formula  space group  method  remark  E_form [eV per atom]
Rb2CoTe2O6  C2/m  PBE+U  -  -1.64
barium hafnium sulfide (BaHfS3)  Pm-3m  DFT-r2SCAN  doubtful: it includes the strain energy of another functional's geometry  -2.13
MgAg2Au  Fm-3m  PET-OMAD-S (machine-learned potential)  -  -0.22
ScBiFe2O6  C2/m  DFT-PBEsol  -  -1.57